Computed values

With PET-MAD-S 1.6 (machine-learned potential), we obtain for Sn₃Ge₂CPb₂ (space group R3m) a c44 of 11.88 GPa, a highest Γ-point phonon frequency of the simulation cell of 583.5 cm-1, a ν_VRH of 0.347, a polycrystalline longitudinal sound velocity of 3.119 km/s, a transverse elastic wave velocity in the polycrystal of 1.510 km/s and a Debye temperature (elastic) of 164.4 K.
With PET-OMAD-S (machine-learned potential), we obtain for HfScB4 (space group P6/mmm) a c44 of 193.0 GPa, a ν_VRH of 0.129, a polycrystalline longitudinal sound velocity of 7.831 km/s, a transverse elastic wave velocity in the polycrystal of 5.110 km/s and a Debye temperature (elastic) of 779.6 K.
With PET-OMat-S (machine-learned potential), we obtain for Sc3RuGa2Al3 (space group P-62m) a c44 of 79.68 GPa, a ν_VRH of 0.252, a polycrystalline longitudinal sound velocity of 6.000 km/s, a transverse elastic wave velocity in the polycrystal of 3.453 km/s and a Debye temperature (elastic) of 436.9 K.
With PET-MAD-S 1.6 (machine-learned potential), we obtain for TiNbGeC (space group P6₃mc) a c44 of 134.2 GPa, a ν_VRH of 0.244, a polycrystalline longitudinal sound velocity of 6.396 km/s, a transverse elastic wave velocity in the polycrystal of 3.720 km/s and a Debye temperature (elastic) of 512.9 K.
Calculations on CaMg₂PAs (space group P3m1) with PET-OMAD-S (machine-learned potential) yield a c44 of 42.97 GPa, a ν_VRH of 0.212, a polycrystalline longitudinal sound velocity of 5.938 km/s, a transverse elastic wave velocity in the polycrystal of 3.589 km/s and a Debye temperature (elastic) of 421.6 K.
With MACE-MPA-0 (machine-learned potential), we obtain for Zr4CoPd (space group P4/mmm) a c44 of 52.24 GPa, a ν_VRH of 0.352, a polycrystalline longitudinal sound velocity of 4.989 km/s, a transverse elastic wave velocity in the polycrystal of 2.386 km/s and a Debye temperature (elastic) of 297.4 K.
With PBEsol, we obtain for In₃GaAlAs₅ (space group R3m) a c44 of 27.05 GPa, a ν_VRH of 0.285, a Vickers hardness (empirical model) of 4.562 GPa, a polycrystalline longitudinal sound velocity of 4.387 km/s, a transverse elastic wave velocity in the polycrystal of 2.406 km/s and a Debye temperature (elastic) of 269.7 K.
Calculations on SrLaCu₂As₂ (space group P3̄m1) with PET-OMat-S (machine-learned potential) yield a c44 of 42.29 GPa, a ν_VRH of 0.229, a polycrystalline longitudinal sound velocity of 4.536 km/s, a transverse elastic wave velocity in the polycrystal of 2.689 km/s and a Debye temperature (elastic) of 315.5 K.
Calculations on SrBePH (space group P3m1) with PET-OMAD-S (machine-learned potential) yield a c44 of 58.49 GPa, a ν_VRH of 0.189, a polycrystalline longitudinal sound velocity of 6.043 km/s, a transverse elastic wave velocity in the polycrystal of 3.743 km/s and a Debye temperature (elastic) of 501.1 K.
With PET-OMAD-S (machine-learned potential), we obtain for Nb2VC3 (space group P-3m1) a c44 of 191.4 GPa, a ν_VRH of 0.267, a polycrystalline longitudinal sound velocity of 8.179 km/s, a transverse elastic wave velocity in the polycrystal of 4.613 km/s and a Debye temperature (elastic) of 703.0 K.
Calculations on RbNaMg₂P₂ (space group P4mm) with PET-MAD-S 1.6+D3(BJ) (machine-learned potential) yield a c44 of 12.14 GPa, a ν_VRH of 0.217, a polycrystalline longitudinal sound velocity of 4.566 km/s, a transverse elastic wave velocity in the polycrystal of 2.744 km/s and a Debye temperature (elastic) of 311.9 K.
Calculations on Hf₂RhGa (space group P4/mmm) with PBEsol yield a c44 of 43.59 GPa.